[r²SCAN] orthorhombic Y3Ir2Al9 (Immm): color coordinate L* = 79, CIELAB red-green coordinate a* = 1, CIELAB b* (+ yellow, − blue) = 4, CIELAB chroma C* = 4
[r²SCAN+rVV10] orthorhombic Rb3PtO2 (Pnnm): mean Bader atomic volume of rubidium = 26.5 Å3, mean Bader atomic volume of platinum = 33.8 Å3, mean Bader atomic volume of oxygen = 16.6 Å3